Calculated properties

crystal; space group; system; method; DOS within ~0.2 eV of E_F [states/eV per atom]
tetragonal Hf₂FeSi; No. 119; -; r²SCAN; 0.733
TiCo3Al5; Imm2; on the lattice of TiPt3Al5; WC; 0.850